Simulation summary

crystal & system & functional & remark & result \\
\hline
InGaZnO$_{4}$ in the amorphous phase & In atom (neighbours O at 2.12, 2.18, 2.21, 2.25, 2.33 and 2.48 Å; nearest metal Zn at 3.14 Å; 4.6 Å from the defect) at an O vacancy (charge +1; the missing O was bonded to 3 In and 1 Zn; nearest metals In at 2.1 Å, In at 2.3 Å, In at 2.4 Å, Zn at 2.4 Å and Zn at 3.0 Å) & HSE06 on r2SCAN geometries & a learned potential made the glass; it may ionize in a larger cell; this form is never the stable one in HSE06 & s-orbital spin population in the atom's PAW sphere 0.010 electrons; p-orbital spin population in the atom's PAW sphere 0.004 electrons; d contribution to the atomic spin moment inside the PAW sphere 0.001 electrons \\
amorphous Ga2O3 & O atom (neighbours Ga at 1.82 Å (which has 3 O), Ga at 1.87 Å (4 O), Ga at 1.99 Å (5 O); 3.69 Å from the defect) at interstitial H (charge 0; as a hydroxyl; nearest metals Ga at 2.2 Å, Ga at 2.6 Å, Ga at 2.7 Å, Ga at 2.7 Å and Ga at 2.7 Å) & HSE06 on r2SCAN geometries & a learned potential made the glass; this form is never the stable one in HSE06 & s-orbital spin population in the atom's PAW sphere 0.007 electrons; p-orbital spin population in the atom's PAW sphere 0.048 electrons \\
non-crystalline In–Ga–Zn oxide with [In]:[Ga]:[Zn] = 2:1:2 & In atom (neighbours O at 2.14, 2.14, 2.15, 2.16 and 2.18 Å; nearest metal Zn at 2.93 Å; 4.56 Å from the defect) at an O vacancy (charge +1; the missing O was bonded to 2 In and 1 Zn; nearest metals In at 2.0 Å, In at 2.1 Å, Zn at 2.3 Å, Zn at 2.9 Å and Ga at 3.6 Å) & LAK on r2SCAN geometries & a learned potential made the glass; it may ionize in a larger cell; this form is never the stable one in HSE06 & s-orbital spin population in the atom's PAW sphere 0.003 electrons; p-orbital spin population in the atom's PAW sphere 0.000 electrons; d contribution to the atomic spin moment inside the PAW sphere 0.000 electrons \\
non-crystalline In–Ga–Zn oxide with [In]:[Ga]:[Zn] = 1:1:2 & In atom (neighbours O at 2.10, 2.13, 2.15, 2.16 and 2.18 Å; nearest metal Ga at 2.99 Å; 3.16 Å from the defect) at interstitial H (charge 0; as H on metal; nearest metals Zn at 1.7 Å, Zn at 1.7 Å, Ga at 2.7 Å, Zn at 3.1 Å and In at 3.2 Å) & DFT-r2SCAN & a learned potential made the glass; the structure isn't a minimum in HSE06; this form is never the stable one in HSE06 & s-orbital spin population in the atom's PAW sphere -0.002 electrons; p-orbital spin population in the atom's PAW sphere -0.003 electrons; d contribution to the atomic spin moment inside the PAW sphere 0.001 electrons \\
non-crystalline In–Ga–Zn oxide with [In]:[Ga]:[Zn] = 3:2:1 & In atom (neighbours O at 2.09, 2.09, 2.12, 2.20 and 2.47 Å; nearest metal Ga at 3.07 Å; 2.7 Å from the defect) at an O vacancy (charge +1; the missing O was bonded to 3 In and 1 Ga; nearest metals In at 1.6 Å, Ga at 2.0 Å, In at 2.5 Å, In at 2.7 Å and Zn at 3.3 Å) & LAK on r2SCAN geometries & a learned potential made the glass; it may ionize in a larger cell; this form is never the stable one in HSE06 & s-orbital spin population in the atom's PAW sphere 0.007 electrons; p-orbital spin population in the atom's PAW sphere 0.000 electrons; d contribution to the atomic spin moment inside the PAW sphere 0.000 electrons \\
a-InGaO (In:Ga = 1:1) & O atom (neighbours Ga at 1.98 Å (which has 5 O), In at 2.11 Å (5 O), In at 2.31 Å (5 O), In at 2.33 Å (4 O); 2.78 Å from the defect) at an O vacancy (charge +1; the missing O was bonded to 2 In and 1 Ga; nearest metals In at 2.0 Å, In at 3.0 Å, Ga at 3.1 Å, Ga at 3.2 Å and Ga at 3.3 Å) & DFT-r2SCAN & a learned potential made the glass; this form is never the stable one in HSE06 & s-orbital spin population in the atom's PAW sphere 0.008 electrons; p-orbital spin population in the atom's PAW sphere 0.053 electrons \\